Simulation summary

rev-vdW-DF2 run on N2O adsorbed on bare NiSi(010), in the setting Pnma, whose b is the shortest axis, coverage 0.89 per nm², reacted: split into N2 (on Ni) and O (on Si), 1 N-O bond opened (remark: not checked against measurements; the thin slab distorts; the surface is metastable, as it has a lower form; other products may be lower) finished: reactive adsorption energy from the gas (negative if exothermic) = -4.43 eV
r2SCAN on r2SCAN+rVV10 geometries run on MgSiO3 in the amorphous state, reaction Si-O + NH3 → Si-NH2 + H-O of one molecule with one Si-O bond, at a representative 1.61 Å Si–O bond, attacked Si coordinated by 4 O, leaving O by 1 Si and 3 Mg at 82°, 99° and 113° to the bond (remark: barely checked against measurements; a learned potential made the glass; other bonds change too; probably about 0.2 eV too low, to judge by coupled cluster on molecules; the search is unsure in glasses with a metal; the attacked bond doesn't fully break) finished: transition-state energy (relative to the free gas and the empty glass) = 2.71 eV
HSE06 on r2SCAN geometries run on amorphous InGaZnO4 generated with a cooling rate of 3 K/ps, O atom (bonded to 1 In, 1 Ga and 2 Zn; 3.47 Å from the defect) at interstitial H (charge -1; as a hydroxyl; nearest metals Ga at 2.4 Å, Ga at 2.5 Å, Zn at 2.5 Å, Ga at 2.8 Å and In at 2.8 Å) (remark: such values missed their lab check; a learned potential made the glass; the structure isn't a minimum in HSE06; metals trap two of the electrons, and in HSE06 such forms are almost never as stable as charge +1; includes a lasting rearrangement of the glass) finished: quadrupole coupling C_Q of ¹⁷O = 3.31 MHz
GGA-PBEsol run on Si(110) slab with H atoms on the remaining surface sites, band of the bend of GeH bonded to two Ge and two Si (2 modes per cell) at the reacting site after the step GeH3* → GeH* + H2(g) (at two bonded surface atoms (Ge-GeH3 and Ge-H)), 1.3 nm² supercell (remark: not checked against measurements; the product may have lower forms; rough, from few k-points) finished: infrared intensity (per cell, summed over both in-plane directions) = 380 km/mol
r2SCAN+rVV10 run on clean Mo(110), reaction Hf(NMe2)4 → Hf(NMe2)3* + NMe2* (Hf(NMe2)4 = tetrakis(dimethylamido)hafnium) at a full inhibitor layer of pyridine (bound by pyridine → C5H4N* + ½ H2; 4.6 per nm²), 1.54 nm² surface unit cell finished: reacting Hf-N distance at the transition state = 2.77 Å, reacting N-Mo distance at the transition state = 2.19 Å
PBEsol ΔSCF on r2SCAN+rVV10 geometries run on clean Ru(0001), Cl atom (bonded to W, and to Ru of the surface; one of 2 alike) of intact adsorbed WCl5, coverage = 0.99/nm2 (remark: not checked against measurements; at best metastable, as a reacted form is lower) finished: core-level Cl 2p3/2 binding-energy shift (relative to Cl bonded to H in gaseous HCl, after adding the adsorbate-free surface's work function) = -3.26 eV
scalar-relativistic Hartree-Fock run on Mg + Au system (two neutral atoms in free space), lowest state found, E(AB) − E(A) − E(B) (remark: not checked against measurements) finished: interaction energy (2 Å apart) = 0.792 eV, interaction energy (2.2 Å apart) = -0.321 eV
PBEsol + Boltzmann transport with a constant relaxation time run on La4C2Br5 (#71), r2SCAN-relaxed structure, a < b < c (remark: the same calculation in r2SCAN missed its lab check on Hall coefficients for a constant mean free path; without dispersion, so weakly bound layers or chains may lie too far apart; a component's sign depends on the scattering that is assumed; may not be converged; so anisotropic that a polycrystal's value can lie far from the mean; numerically unsure, as it hardly conducts in one direction) finished: ordinary weak-field Hall coefficient at 295 K (negative if electron-like) (field along a) = -66.3 ×10⁻¹⁰ m³/C, ordinary weak-field Hall coefficient at 295 K (negative if electron-like) (field along b) = -20.0 ×10⁻¹⁰ m³/C, ordinary weak-field Hall coefficient at 295 K (negative if electron-like) (field along c) = -23.4 ×10⁻¹⁰ m³/C, ordinary weak-field Hall coefficient at 295 K (negative if electron-like) (averaged over directions) = -36.6 ×10⁻¹⁰ m³/C